NbSi2 (space group #180), Mg substitutional on Nb (MgNb), rich limits from the elemental reference phases or the onset of spontaneous vacancy formation, neglecting secondary compound phases by PBEsol on r2SCAN geometries (remark: not checked against measurements) → dissolution energy of Mg from bulk Mg (Nb-rich) 2.86 eV, dissolution energy of Mg from bulk Mg (Si-rich) 0.88 eV
monoclinic (P21/c) ZrO2 with Ba on 6.25% of the cation sites and compensating vacancies on 3.12% of the O sites, clamped to the polar phase's (001) plane at -2% biaxial strain, in its own lowest orientation, one quasi-random Zr30Ba2O62 cell by LDA (remark: not checked against measurements) → ΔE relative to the polar Pca2_1 film -5.8 meV per formula unit
a 6-atom Ni cluster on Si(111), with one CH3 on each top Si atom by r2SCAN+rVV10 (remark: this method missed its lab check; reactions weren't searched for, so a lower one may exist) → ΔE (surface-bond-breaking vs lowest-energy intact configuration) 0.84 eV
wet-etch step cleaving the Ge-H bond of GeH2(GeH3)-H (Ge cluster model) with OH⁻ and N(CH3)4⁺ in water, explicit solvation by 3 extra waters, 1 molar etchant in preassociated form, direct channel, not via an adduct by ωB97M-V/SMD//B3LYP-D4 (remark: this method missed its lab check; no saddle was found, so a constrained structure stands in for it) → ΔE_elec(TS1), Ge–O forms and Ge–H breaks, referenced to separated reactants 72.7 kJ/mol
freestanding (-111)-oriented monoclinic ZrO2 (P21/c) thin film with a thickness of 6 cation layers, bare film, 1 Zr replaced by Hf per 44 Å², dopants in the first cation layer by r2SCAN on r2SCAN+rVV10 geometries (remark: not checked against measurements) → solution energy (taking up monoclinic HfO2 and giving off monoclinic ZrO2) 0.073 eV per Hf, Δ(E_vac,near − E_vac,far) on doping (faces near to and far from the dopants) 0.05 eV
fluorinated monoclinic HfO2(001), with 7.6 bridging F per nm², O atom (bonded to H and C; donating an H bond to O) of intact adsorbed hexafluoroacetylacetone (enol), coverage 0.95 per nm² by PBEsol ΔSCF on r2SCAN+rVV10 geometries (remark: its lab check passed, but had no case like this; one of several forms of this termination; the surface is metastable, as it has a lower form; at best metastable, as a reacted form is lower) → O 1s core ionization energy (relative to the vacuum level of the surface with no adsorbate, calibrated using one experimental peak) 539.07 eV, O 1s CLS relative to the substrate component 2.55 eV
reaction between CH3C(O)OOH and Si(OH)3(Si(SiH3)3) forming CH3COOH and Si(OH)3(OSi(SiH3)3) in aqueous solution, purely implicit solvation in pure water, undissociated molecules at 1 M by ωB97M-V/SMD//B3LYP-D4 (remark: checked against only a few measurements) → G(products) − G(reactants) at 25 °C -510.7 kJ/mol, electronic reaction energy -517.7 kJ/mol
gaseous IrO2Br2, name: dibromodioxoiridium by binary-encounter-Bethe (BEB) theory on G0W0 levels//ωB97X-D3(BJ) (remark: not checked against measurements) → electron-impact TICS at 10 eV 0.0126 Å², electron-impact TICS at 12 eV 0.511 Å², electron-impact TICS at 15 eV 2.37 Å², electron-impact TICS at 20 eV 6.06 Å², electron-impact TICS at 30 eV 11.0 Å², electron-impact TICS at 50 eV 15.1 Å²